{"compound": "AgAsIn₂Te₂", "space_group": "No. 119", "method": "sX-LDA", "computed band-gap energy [eV]": 0.24}
{"compound": "TiWRu4Al2", "space_group": "P4/mmm", "method": "GGA-PBEsol", "second-order elastic constant C33 [GPa]": 448.4, "second-order elastic constant C44 [GPa]": 131.7, "Poisson's ratio νH in the Hill approximation": 0.275, "vL (polycrystal) [km s⁻¹]": 6.508, "S-wave velocity of the polycrystalline material [km s⁻¹]": 3.629, "elastic Debye temperature θD [K]": 501.5}
{"compound": "Cu₂Rh", "space_group": "No. 71", "method": "r²SCAN", "volume [Å3/atom]": 12.4}
{"compound": "Ti3NiRh2", "space_group": "P4/mmm", "system": "on the lattice of Ti3IrRh2", "method": "vdW-DF-cx", "electronic density of states near the Fermi level (within about 0.2 eV) [states/eV per atom]": 1.365}